First-principles data

| Formula | Space group | System | Method | Remark | Result |
|---|---|---|---|---|---|
| near-interface oxygen vacancy in a-HfO2/a-InGa3Zn2O8 | - | 1.7 Å into the amorphous InGa3Zn2O8 from interface 2, total charge +1, reaction: H in the O vacancy → the vacancy + H on a nearby anion | HISS + transition-state theory with a kT/h prefactor | one path at one site in one model; more than one step, with one saddle converged; not checked against measurements | base-10 logarithm of the zero-point-corrected forward rate in s⁻¹ at 125 °C -1.7; base-10 logarithm of the zero-point-corrected forward rate in s⁻¹ at 400 °C 4.5; log10 of the ZPE-corrected reverse rate constant in s⁻¹ at 125 °C -3.2; log10 of the ZPE-corrected reverse rate constant in s⁻¹ at 400 °C 3.6 |
| H_i defect in amorphous In-Ga-Zn oxide, cation ratio In:Ga:Zn = 5:1:6 | - | -1 charge, hydroxyl H on an O linked to Zn at 1.99, 2.08 Å and In at 2.35 Å, next O at 2.73 Å from H | r2SCAN | a learned potential made the glass; this method's wavenumbers just missed their lab check | harmonic O–H stretch wavenumber 3675 cm-1; r(O–H) 0.971 Å; Bader charge of the hydrogen atom 0.58 e |
| N on O's site in amorphous InGaZnO4 (cooled at 270 K/ps) | - | at an O site originally bonded to Ga at 1.84 Å, Zn at 2.05 Å, In at 2.14 Å, Zn at 2.18 Å | HSE06 (relaxed in HSE06) | a learned potential made the glass; not checked against measurements, and a related check on crystals missed; the RPA puts such levels lower in energy; one site in one model | transition level ε(+/-) measured down from the CBM 1.27 eV |
| hydroxylated monoclinic HfO2(-111), with 2.3 terminal OH and 2.3 bridging OH per nm² | - | O atom (in C9H24HfN3O3; bonded to O and C, and to Hf of the surface) of the adsorbed product of the step O-Hf(NEtMe)3* + O3 → O-Hf(NEtMe)2(NMeCHMe-OOOH)* (earlier: Hf(NEtMe)4 binds at O-H and loses NEtMe as HNEtMe), coverage 0.76 per nm² | HSE06 ΔSCF on r2SCAN+rVV10 geometries | not checked against measurements; the product may have lower forms; less sure, as electrons probably drifted into a level that the hole pulls down | O 1s core-level shift with respect to O bound to another O in gaseous O3 -3.15 eV |
| near-interface oxygen vacancy in a-HfO2/a-InGaZn4O7 | - | in the amorphous InGaZn4O7, 0.9 Å away from interface 2 | r2SCAN | one site in one model; the glass itself may hold the carrier; the same calculation in HSE06 missed its lab check | (+1/0) charge transition level above the VBM of amorphous InGaZn4O7 0.88 eV |
| alpha-trisilicon tetranitride | P31c, No. 159 | indium substituting for silicon, 6c site, 4-fold coordinated by nitrogen, average site–N distance 1.74 Å | r2SCAN with HSE06 band edges + a polaron self-interaction correction | a charge may not be stable; this method missed its lab check on levels | zero-phonon line for electron capture in charge state 0 5.13 eV; structural relaxation energy after a defect of charge 0 captures an electron 0.80 eV; mean phonon energy of the q → q − 1 electron-capture transition with q = 0 86 meV; lower bound on the Huang–Rhys factor S for electron capture in charge state 0 9.2; classical electron capture barrier for charge state 0 5.90 eV; 300 K emission peak width (FWHM) for capture of a CBM electron by the 0 charge state 0.64 eV |
| amorphous HfO2 sandwiched between Ti3AlC(001) electrodes | - | O atom (bonded to 3 Hf at 2.06 to 2.07 Å; 2.4 Å from the defect's centre; 3.9 Å into the amorphous HfO2 from the electrode's outer plane) at an O vacancy (1.8 Å into the amorphous HfO2 from the electrode's outer plane) in a stack | LAK ΔSCF on r2SCAN geometries | atoms' shifts narrowly missed their lab check; one small model of the interface; the stack's own moments are left out | O 1s BE shift vs. the same atom without the defect -0.10 eV |
| O-vacancy defect in a-In-Ga-Zn-O of metal composition In:Ga:Zn = 2:1:2 (atomic) | - | model 2 (161 atoms/cell) | HSE06 (relaxed in HSE06) + transition-state theory with r2SCAN prefactors | a learned potential made the glass; not checked against measurements | lg(D / cm² s⁻¹) at 100 °C, Fermi level at EC, with trapping at charge 0 -19.6; lg(D / cm² s⁻¹) at 200 °C, Fermi level at EC, with trapping at charge 0 -15.7; lg(D / cm² s⁻¹) at 300 °C, Fermi level at EC, with trapping at charge 0 -13.2; lg(D / cm² s⁻¹) at 400 °C, Fermi level at EC, with trapping at charge 0 -11.4 |
| amorphous In-Ga-Zn oxide (In:Ga:Zn = 1:1:4) | - | O atom (bonded to 1 Ga and 2 Zn; 3.14 Å from the defect) at interstitial H (charge -1; as H on metal; nearest metals Zn at 1.7 Å, In at 1.8 Å, Zn at 2.6 Å, Ga at 3.2 Å and Zn at 3.2 Å) | r2SCAN | such values missed their lab check; a learned potential made the glass; usually not the lowest form at this charge | C_Q(¹⁷O) 3.65 MHz; ηQ 0.81 |
| Si–N bond cleavage by aqueous HF2⁻ in the silicon nitride cluster model Si(NH2)2(OH)-NH2 | - | microsolvated by 3 extra waters, 1 mol/L etchant, associative route | PBE0-D3(BJ)/SMD//B3LYP-D4 | this method missed its lab check; the change with temperature is unreliable; ωB97M-V's Si-N barriers are far below those from measured etch rates | log10 of the Eyring rate constant per bond (s⁻¹) at 80 °C and 1 M etchant 5.7 |
| dissociative (e,2e) reaction of gas-phase CFBr2I leading to neutral CFBr2 and the I⁺ ion | - | - | B2GP-PLYP-D3(BJ)//ωB97X-D3(BJ) | this method's mean absolute error is over its lab check's limit | thermochemical onset at 0 K 12.12 eV |
| hexagonal tantalum disilicide | P6_222, No. 180 | vacancy-mediated migration of cobalt, substitutional on the Si site, paired with V_Si | optB86b-vdW on r2SCAN geometries | - | magnetic moment of Co in the lowest-energy state 0.0 Bohr magnetons |
| near-interface C dangling-bond defect (three Si neighbors) in the polar-face SiO2/4H-SiC stack after substitution of B for the undercoordinated atom | - | 0.9 Å from the SiO2/4H-SiC(000-1) C-face interface (interface 2), on the 4H-SiC side | HSE06 | one site in one model; one charge is only metastable; this method missed its lab check | -1/-2 trap level above the valence band edge of 4H-SiC 3.82 eV |
| SiF4(ads) on Mo(110) | - | - | rev-vdW-DF2 | this method missed its lab check | E_ads (negative if bound) -0.22 eV; E_form (ref. HF(g), SiH4(g), H2(g)) -5.37 eV |
| RuCl4 adsorbed on Ru/Si-terminated CsCl-type RuSi(110) | - | - | optB88-vdW//rev-vdW-DF2 | the same calculation in rev-vdW-DF2 missed its lab check | E_ads (negative if bound) -4.27 eV; formation energy referenced to solid Ru and gas-phase HCl and H2 -2.63 eV |
| orthorhombic silicon carbodiimide nitride | Aea2, No. 41 | chlorine interstitial | r2SCAN | - | nearest-neighbor Cl-N distance (charge state +1) 1.78 Å; nearest-neighbor Cl-N distance (charge state 0) 2.47 Å; nearest-neighbor Cl-C distance (charge state -1) 1.94 Å |